- Ce-Co-Al compound CeCoAl (C2/m), (20-1) surface, Ce-terminated, with Al beneath: r2SCAN change in distance of the outermost Ce atoms from the slab midplane on relaxation -0.03 Å
- C7H9BrCuN (C2/c), (110) surface, terminated by half a plane of H, with H (out of CH), CH (out of C2H), H, H, half a plane of C, C, C (out of C2H), C (out of CH), 3 H, C, half a plane of H and C beneath: r2SCAN+rVV10 change in distance of the outermost H atoms from the slab midplane on relaxation -0.10 Å
- lithium azide (C2/m), (100) surface, N-terminated, with LiN beneath: r2SCAN change in distance of the outermost N atoms from the slab midplane on relaxation -0.08 Å
- barium hafnium sulfide (Pnma), (001) surface, terminated by 2 S, with S beneath: r2SCAN change in distance of the outermost S atoms from the slab midplane on relaxation -0.12 Å
- Sc10Ge6C (P-31m), (10-11) surface, ending in Ge over Sc and Sc: r2SCAN change in distance of the outermost Ge atoms from the slab midplane on relaxation -0.43 Å
- cuprous oxide (Imma), (110) surface, terminated by half a plane of Cu, with O beneath: r2SCAN change in distance of the outermost Cu atoms from the slab midplane on relaxation -1.06 Å
- diniobium carbide (Pnma), (101) surface, Nb-terminated, with Nb and Nb beneath: r2SCAN change in distance of the outermost Nb atoms from the slab midplane on relaxation -0.16 Å
- Mg-Rh-Pt compound Mg2RhPt (Fm-3m), (111) surface, terminated by half a plane of Rh, with Mg beneath: r2SCAN change in distance of the outermost Rh atoms from the slab midplane on relaxation -0.31 Å